Simulation summary

We ran transition-state theory on rev-vdW-DF2//r²SCAN+rVV10 (no better than guessing on published processes) on the initial uptake of (benzene)(1,3-cyclohexadiene)ruthenium after the inhibitor acetylacetone (enol) (100 Pa; a full layer wherever it stays) on bare TiN(100) surface versus an amorphous SiO2 surface with 4.1 OH per nm² (under 10 Pa of precursor) (remark: this method missed its lab check on sticking probabilities; first steps on ideal surfaces, not a film's selectivity; one patch of a glass that a learned potential made; the limits are for a further step that takes 1 s or no time; the slab has a lower form; this approach missed its lab check on selectivity; uptake on SiO2 may be too low; uptake on TiN(100) may be too low) and found that its lower bound of log10 of the TiN(100)-to-SiO2 uptake-rate ratio at 150 °C is -62.4, its lower bound of log10 of the TiN(100)-to-SiO2 uptake-rate ratio at 250 °C is -50.4, its lower bound of log10 of the TiN(100)-to-SiO2 uptake-rate ratio at 350 °C is -42.2, its upper limit of log10 of the uptake rate on TiN(100) over that on SiO2 at 150 °C is -59.1, its upper limit of log10 of the uptake rate on TiN(100) over that on SiO2 at 250 °C is -45.1 and its upper limit of log10 of the uptake rate on TiN(100) over that on SiO2 at 350 °C is -35.5.